Calculated properties

| crystal | space group | case | functional | density of states within about 0.4 eV of the Fermi energy [states/eV per atom] |
|---|---|---|---|---|
| VK₂Br₆ | Fm-3m, cubic | nonmagnetic calculation | vdW-DF-cx | 0.804 |